DFT results

* MnGaAlO4 [Cmcm], neutral Al-on-Ga antisite, 28-atom cell: GGA-PBEsol (remark: not the ground state) net spin moment of the cell 20 μB, largest spin moment on one atom 4.325 μB
* RhTeBr [P3m1], Mn on the Rh site (MnRh), substituted fraction x = 1/9: r²SCAN+rVV10 net spin moment of the cell 4 μB, largest spin moment on one atom 4.180 μB